Simulation summary

formula, symmetry, system, method, remark, result
CdHgSSe, Cm, "neutral S vacancy (site 4 of 4), 32-atom cell, from the pure elements", r²SCAN+SOC, doubtful: it includes the strain energy of another functional's geometry, formation energy 2.0 eV
ordered In0.625Ga0.375As, Pm, "neutral As vacancy (site 5 of 8), supercell of 32 atoms", r²SCAN+D3(BJ)-ATM, doubtful, total spin moment per cell 0.481 μ_B; largest single-site spin moment (m_max) 0.056 μ_B
AuC8Si7, Cm, large pair separation, LDA, doubtful: it includes the strain energy of another functional's geometry, E(pair) − E(isolated defects) -1.957 eV
TaMo5Ir6, Pmm2, -, MACE-MPA-0 (machine-learned potential), -, volume per atom 15 Å3/atom